Crystal & Space group & Case & Theory & Remark & Result \\
\hline
trigonal Zr$_3$IrRh$_2$Zn$_3$ & P31m, No. 157 & neutral Rh monovacancy (VRh), simulation box of 27 atoms & TASK & - & density of states within about 0.4 eV of the Fermi level 0.665 states/eV per atom \\
orthorhombic Mo$_3$WRu$_{10}$Cu$_2$ & Imm2, No. 44 & - & r2SCAN meta-GGA & - & mean distance from Mo to its 12 nearest neighbours 2.694 Å \\
tetragonal In$_5$S$_8$ & I$\bar{4}$m2, No. 119 & neutral interstitial S (S$_{i}$), simulation box of 26 atoms & HSE06 hybrid DFT & - & density of states within about 0.4 eV of the Fermi level 0.010 states/eV per atom \\
Cu3VSe2S2 & Cmm2 & - & DFT (PBEsol) & - & formation energy -0.6 eV/atom \\
LaAuCu2 & R3m & (11-20) surface, 6.4 Å film & r2SCAN meta-GGA & - & work function 3.5 eV \\
tetragonal manganese selenide & I$\bar{4}$m2, No. 119 & substitutional Al on the Mn site (AlMn), 1/16 substitution & r2SCAN meta-GGA & - & lattice constant a 4.140 Å; lattice constant c 5.762 Å; mean distance from the doped site to its 4 nearest neighbours 2.414 Å; change in volume per atom -0.981 % \\
(0001)-oriented rhombohedral Ag$_5$Al$_2$ surface & R$\bar{3}$m, No. 166 & 15.8-Å-thick slab & optB88-vdW & doubtful & work function 4.8 eV \\
HfSiO4 & I41/amd & (110) surface, 4.6 Å film & vdW-DF-C09 & - & electron affinity 3.8 eV \\
orthorhombic SrAg$_2$GaSn & Imm2, No. 44 & - & r2SCAN+SOC & - & density of states within about 0.2 eV of the Fermi level 0.446 states/eV per atom \\
Cu2GaAlTe4 & I-42m & Mn substituting for Cu, 1 in 8 & r2SCAN meta-GGA & - & lattice constant a 6.107 Å; lattice constant c 12.02 Å; mean distance from the doped site to its 4 nearest neighbours 2.707 Å; change in volume per atom 2.281 % \\
tetragonal MgZn$_4$Se$_5$ & I$\bar{4}$, No. 82 & neutral interstitial Se (Se$_{i}$), simulation box of 30 atoms & r2SCAN+D3(BJ) & - & computed widest gap near the Fermi level 2.134 eV; computed gap between filled and empty levels 2.134 eV \\
orthorhombic Cu$_2$SiS$_3$ & Cmc2$_1$, No. 36 & substitutional Ag on the Cu site (AgCu), 1/12 substitution & HSE06 hybrid DFT & - & lattice constant a 6.467 Å; lattice constant b 11.07 Å; lattice constant c 6.084 Å; mean distance from the doped site to its 4 nearest neighbours 2.506 Å; change in volume per atom 1.647 % \\